dissociation of adsorbed SiH into adsorbed H and Si on Rh(111) with 7.9 preadsorbed CO per nm², 1.01 nm² surface supercell by harmonic transition-state theory on rev-vdW-DF2 (remark: this method missed its lab check on clean surfaces' barriers; the barrier may be too high, as the path starts above the reactants' lowest state) -> log10 of the forward rate constant in s⁻¹ (200 °C) 8.8, log10 of the forward rate constant in s⁻¹ (300 °C) 9.6, log10 of the forward rate constant in s⁻¹ (400 °C) 10.2, log10 of the backward rate constant in s⁻¹ (300 °C, per site at unit coverages) 10.4
surface reaction BF3_ads → BF2_ads + F_ads on single-crystal Ru(0001) by harmonic transition-state theory on rev-vdW-DF2 (remark: this method missed its lab check on barriers) -> log10 of the forward rate constant in s⁻¹ (200 °C) 4.6, log10 of the forward rate constant in s⁻¹ (300 °C) 5.8, log10 of the forward rate constant in s⁻¹ (400 °C) 6.6, log10 of the backward rate constant in s⁻¹ (300 °C, per site at unit coverages) 10.7, log10 of the reaction probability per collision from the gas (300 °C) -7.2
CH2CHCH2NC(ads) → CH2CHCHNC(ads) + H(ads) on Ni-terminated δ-Ni2Si(100) (axes b < a < c) by harmonic transition-state theory on r2SCAN+rVV10//rev-vdW-DF2 (remark: the same calculation in rev-vdW-DF2 missed its lab check on barriers) -> log10 of the forward rate constant in s⁻¹ (200 °C) 4.8, log10 of the forward rate constant in s⁻¹ (300 °C) 6.2, log10 of the forward rate constant in s⁻¹ (400 °C) 7.2, log10 of the backward rate constant in s⁻¹ (300 °C, per site at unit coverages) 7.9
decomposition of surface-bound SiCl3N(CH3)2 to surface-bound N(CH3)2 and SiCl3 on silicon-terminated tetragonal MoSi2(112) by harmonic transition-state theory on optB88-vdW//rev-vdW-DF2 (remark: the same calculation in rev-vdW-DF2 missed its lab check on barriers; a lower path, on which other bonds change too, may exist; only an estimate, as no saddle converged) -> log10 of the forward rate constant in s⁻¹ (200 °C) 2.9, log10 of the forward rate constant in s⁻¹ (300 °C) 4.8, log10 of the forward rate constant in s⁻¹ (400 °C) 6.1, log10 of the backward rate constant in s⁻¹ (300 °C, per site at unit coverages) -4.6, log10 of the reaction probability per collision from the gas (300 °C) -5.1
the reaction NH3* → NH2* + H* on Mo(110) precovered with 2.7 N(CH3)2 per nm², 1.12 nm² cell by harmonic transition-state theory on r2SCAN+rVV10//rev-vdW-DF2 (remark: the same calculation in rev-vdW-DF2 missed its lab check on clean surfaces' barriers) -> log10 of the forward rate constant in s⁻¹ (200 °C) 7.9, log10 of the forward rate constant in s⁻¹ (300 °C) 8.7, log10 of the forward rate constant in s⁻¹ (400 °C) 9.2, log10 of the backward rate constant in s⁻¹ (300 °C, per site at unit coverages) -2.0
elementary step CH3C(N)NC(CH2)O* + O* → CH3C(N)NC(CH)O* + OH* on Cu(111) by harmonic transition-state theory on RPBE//rev-vdW-DF2 -> log10 of the forward rate constant in s⁻¹ (200 °C, per site at unit coverages) 2.5, log10 of the forward rate constant in s⁻¹ (300 °C, per site at unit coverages) 4.3, log10 of the forward rate constant in s⁻¹ (400 °C, per site at unit coverages) 5.7, log10 of the backward rate constant in s⁻¹ (300 °C, per site at unit coverages) 5.7
surface reaction HCHO_ads → CH2_ads + O_ads on single-crystal Co(0001) by harmonic transition-state theory on r2SCAN+rVV10//rev-vdW-DF2 (remark: the same calculation in rev-vdW-DF2 missed its lab check on barriers) -> log10 of the forward rate constant in s⁻¹ (200 °C) 5.8, log10 of the forward rate constant in s⁻¹ (300 °C) 7.1, log10 of the forward rate constant in s⁻¹ (400 °C) 8.0, log10 of the backward rate constant in s⁻¹ (300 °C, per site at unit coverages) 1.7, log10 of the reaction probability per collision from the gas (300 °C) 0.0
the reaction SiCl2(CH3)2* → SiCl(CH3)2* + Cl* on Ni(111) by harmonic transition-state theory on rev-vdW-DF2 (remark: this method missed its lab check on barriers; further bonds break past the saddle) -> log10 of the forward rate constant in s⁻¹ (200 °C) 6.9, log10 of the forward rate constant in s⁻¹ (300 °C) 7.8, log10 of the forward rate constant in s⁻¹ (400 °C) 8.5, log10 of the backward rate constant in s⁻¹ (300 °C, per site at unit coverages) -1.5, log10 of the reaction probability per collision from the gas (300 °C) -3.9
surface reaction CHCOH_ads → CCOH_ads + H_ads on single-crystal Ir(211) by harmonic transition-state theory on rev-vdW-DF2 (remark: this method missed its lab check on barriers) -> log10 of the forward rate constant in s⁻¹ (200 °C) 8.0, log10 of the forward rate constant in s⁻¹ (300 °C) 8.9, log10 of the forward rate constant in s⁻¹ (400 °C) 9.6, log10 of the backward rate constant in s⁻¹ (300 °C, per site at unit coverages) 5.8, log10 of the reaction probability per collision from the gas (300 °C) 0.0
the reaction CH3C(C)CH* → CH3CC* + CH* on Al-terminated RuAl(100) by harmonic transition-state theory on RPBE//rev-vdW-DF2 -> log10 of the forward rate constant in s⁻¹ (200 °C) -4.7, log10 of the forward rate constant in s⁻¹ (300 °C) -1.5, log10 of the forward rate constant in s⁻¹ (400 °C) 0.8, log10 of the backward rate constant in s⁻¹ (300 °C, per site at unit coverages) 5.0
the reaction Co(CH3N(CH2)CH2CH2N(CH3)CH3)* → Co* + CH3N(CH2)CH2CH2N(CH3)CH3* on Al/Co-terminated CoAl(110) by harmonic transition-state theory on optB88-vdW//rev-vdW-DF2 (remark: the same calculation in rev-vdW-DF2 missed its lab check on barriers; the program warned about an electronic state; DFT didn't follow the whole path; the saddle is mainly another motion than the bond's breaking) -> log10 of the forward rate constant in s⁻¹ (200 °C) -1.4, log10 of the forward rate constant in s⁻¹ (300 °C) 1.3, log10 of the forward rate constant in s⁻¹ (400 °C) 3.1, log10 of the backward rate constant in s⁻¹ (300 °C, per site at unit coverages) 4.0
elementary step *Cp → *cyclo[CCHCHCHCH] + *H on the Co/Si termination of CoSi(100) by harmonic transition-state theory on r2SCAN+rVV10//rev-vdW-DF2 (remark: the same calculation in rev-vdW-DF2 missed its lab check on barriers; the barrier may be too low, as DFT didn't follow the whole path; the slab's lower magnetic state isn't used) -> log10 of the forward rate constant in s⁻¹ (200 °C) 3.4, log10 of the forward rate constant in s⁻¹ (300 °C) 5.1, log10 of the forward rate constant in s⁻¹ (400 °C) 6.2, log10 of the backward rate constant in s⁻¹ (300 °C, per site at unit coverages) 7.0
formation of TiCl3* and CH3* from Ti(CH3)Cl3* on (021)-oriented C49-TiSi2 with silicon termination (axis convention a < c < b) by harmonic transition-state theory on rev-vdW-DF2 (remark: this method missed its lab check on barriers; DFT didn't follow the whole path) -> log10 of the forward rate constant in s⁻¹ (200 °C) 7.3, log10 of the forward rate constant in s⁻¹ (300 °C) 8.1, log10 of the forward rate constant in s⁻¹ (400 °C) 8.6, log10 of the reaction probability per collision from the gas (300 °C) -4.6
elementary step Mo(NH)(PF3)2* → MoN(PF3)2* + H* on β-Mo2N(001) (Mo/N termination) by harmonic transition-state theory on rev-vdW-DF2 (remark: this method missed its lab check on barriers) -> log10 of the forward rate constant in s⁻¹ (200 °C) 3.6, log10 of the forward rate constant in s⁻¹ (300 °C) 5.4, log10 of the forward rate constant in s⁻¹ (400 °C) 6.7, log10 of the backward rate constant in s⁻¹ (300 °C, per site at unit coverages) 5.2
surface reaction SiH3Cl_ads → SiH2Cl_ads + H_ads on NiSi(111), Ni/Si termination by harmonic transition-state theory on rev-vdW-DF2 (remark: this method missed its lab check on barriers; the saddle is mainly another motion than the bond's breaking) -> log10 of the forward rate constant in s⁻¹ (200 °C) 9.8, log10 of the forward rate constant in s⁻¹ (300 °C) 10.1, log10 of the forward rate constant in s⁻¹ (400 °C) 10.3, log10 of the backward rate constant in s⁻¹ (300 °C, per site at unit coverages) 0.1, log10 of the reaction probability per collision from the gas (300 °C) -2.0
adsorbed SiF + adsorbed H → adsorbed HF + adsorbed Si over W(110) by harmonic transition-state theory on r2SCAN+rVV10//rev-vdW-DF2 (remark: the same calculation in rev-vdW-DF2 missed its lab check on barriers; a lower path, on which other bonds change too, may exist) -> log10 of the forward rate constant in s⁻¹ (200 °C, per site at unit coverages) -16.2, log10 of the forward rate constant in s⁻¹ (300 °C, per site at unit coverages) -10.9, log10 of the forward rate constant in s⁻¹ (400 °C, per site at unit coverages) -7.3, log10 of the backward rate constant in s⁻¹ (300 °C, per site at unit coverages) 6.7
elementary step Pt(CH3)(CO)* → Pt(CH3)* + CO* on Si-terminated PtSi(011) (b < a < c setting) by harmonic transition-state theory on optB88-vdW//rev-vdW-DF2 (remark: the same calculation in rev-vdW-DF2 missed its lab check on barriers; a pose with a barely broken bond is lower) -> log10 of the forward rate constant in s⁻¹ (200 °C) 2.9, log10 of the forward rate constant in s⁻¹ (300 °C) 4.6, log10 of the forward rate constant in s⁻¹ (400 °C) 5.8
the reaction TaNBr3* → TaNBr2* + Br* on N-terminated ε-TaN(10-11) by harmonic transition-state theory on rev-vdW-DF2 (remark: this method missed its lab check on barriers; no saddle was found on the path) -> log10 of the forward rate constant in s⁻¹ (200 °C) 13.0, log10 of the forward rate constant in s⁻¹ (300 °C) 13.1, log10 of the forward rate constant in s⁻¹ (400 °C) 13.1, log10 of the backward rate constant in s⁻¹ (300 °C, per site at unit coverages) 7.2
the reaction CHCHCCH* → C2H2* + CHC* on Si-terminated IrSi(011) (axes b < a < c) by harmonic transition-state theory on rev-vdW-DF2 (remark: this method missed its lab check on barriers) -> log10 of the forward rate constant in s⁻¹ (200 °C) -9.9, log10 of the forward rate constant in s⁻¹ (300 °C) -5.8, log10 of the forward rate constant in s⁻¹ (400 °C) -2.9, log10 of the backward rate constant in s⁻¹ (300 °C, per site at unit coverages) 1.9
surface decomposition of Al(C2H5)2F* to Al(C2H5)2* + F* on the Al termination of Al3Ti(110) by harmonic transition-state theory on r2SCAN+rVV10//rev-vdW-DF2 (remark: the same calculation in rev-vdW-DF2 missed its lab check on barriers) -> log10 of the forward rate constant in s⁻¹ (200 °C) 6.6, log10 of the forward rate constant in s⁻¹ (300 °C) 7.7, log10 of the forward rate constant in s⁻¹ (400 °C) 8.5, log10 of the backward rate constant in s⁻¹ (300 °C, per site at unit coverages) 9.9, log10 of the reaction probability per collision from the gas (300 °C) 0.0
the reaction Sc(Me-amd)Cp2* + H* → Sc(Me-amd)(Cp)* + CpH* on Al/Sc-terminated Al3Sc(111), Me-amd: N,N'-dimethylacetamidinate by harmonic transition-state theory on optB88-vdW//rev-vdW-DF2 (remark: the same calculation in rev-vdW-DF2 missed its lab check on barriers; the path may rise further; only an estimate, as no saddle converged) -> log10 of the forward rate constant in s⁻¹ (200 °C, per site at unit coverages) -1.1, log10 of the forward rate constant in s⁻¹ (300 °C, per site at unit coverages) 1.5, log10 of the forward rate constant in s⁻¹ (400 °C, per site at unit coverages) 3.4, log10 of the backward rate constant in s⁻¹ (300 °C, per site at unit coverages) 1.1
the reaction NHCH2CH2N* → NCH2CH2N* + H* on Al/Ni-terminated NiAl(110) by harmonic transition-state theory on optB88-vdW//rev-vdW-DF2 (remark: the same calculation in rev-vdW-DF2 missed its lab check on barriers) -> log10 of the forward rate constant in s⁻¹ (200 °C) 3.9, log10 of the forward rate constant in s⁻¹ (300 °C) 5.6, log10 of the forward rate constant in s⁻¹ (400 °C) 6.8, log10 of the backward rate constant in s⁻¹ (300 °C, per site at unit coverages) 3.9